First-principles data

Compound  System  Method  Remark  Short lattice constant of the pseudocubic cell [angstrom]  Intermediate pseudocubic lattice constant [angstrom]  Largest of the three pseudocubic cell lengths [angstrom]
polar o-ZrO2 with 6.25% of the cations replaced by Ti  clamped to the polar phase's (001) plane at +3% biaxial strain, in its own lowest orientation, one quasi-random Zr30Ti2O64 cell  r2SCAN+rVV10  not checked against measurements  4.965  5.192  5.422
antipolar orthorhombic (Pbca) ZrO2  clamped to the polar phase's (111) plane at +3% biaxial strain, in its own lowest orientation  PBEsol  not checked against measurements  5.099  5.126  5.314
antipolar o-HfO2 (Pbca) containing 6.25% Al and 3.12% Si on a cation basis plus compensating V_O on 1.56% of the O sublattice  stress-free, one quasi-random Hf29Al2SiO63 cell  r2SCAN  not checked against measurements  5.003  5.046  5.173
Y/Nb co-doped tetragonal ZrO2 (P42/nmc) with 6.25% Y and 6.25% Nb on the cation sites  clamped to the polar phase's (001) plane at -2% biaxial strain, in its own lowest orientation, one quasi-random Zr28Y2Nb2O64 cell  LDA  not checked against measurements  4.923  5.099  5.112
polar o-phase (Pca21) HfO2 containing uncompensated O vacancies at a site concentration of 1.56%  clamped to the polar phase's (111) plane at 0% biaxial strain, in its own lowest orientation, Hf32O63 cell  r2SCAN+rVV10  not checked against measurements  5.016  5.035  5.229
Zn-doped tetragonal (P42/nmc) Hf0.5Zr0.5O2 with Zn on 3.12% of cation sites and compensating vacancies on 1.56% of O sites  clamped to the polar phase's (001) plane at -2% biaxial strain, in its own lowest orientation, one quasi-random Zr16Hf15ZnO63 cell  r2SCAN  not checked against measurements; the tetragonal cell is distorted, and is tetragonal only on average  4.948  5.155  5.268
tetragonal ZrO2:Sn (P42/nmc, Sn at 18.8% of cations)  stress-free, one quasi-random Zr26Sn6O64 cell  HSE06  not checked against measurements; the tetragonal cell is distorted, and is tetragonal only on average  5.083  5.083  5.278
cerium-doped Hf0.5Zr0.5O2, antipolar orthorhombic phase (Pbca), dopant concentration 6.25% of cation sites  clamped to the polar phase's (001) plane at -2% biaxial strain, in its own lowest orientation, one quasi-random Hf15Zr15Ce2O64 cell  r2SCAN  not checked against measurements  4.977  5.180  5.277